DFT results

1. CHf2N3Nb2 (P4/mmm): DFT (r2SCAN) volume 11.3 Å³/atom
2. RhTa3 (Pm-3n): OFR2 volume 16.8 Å³/atom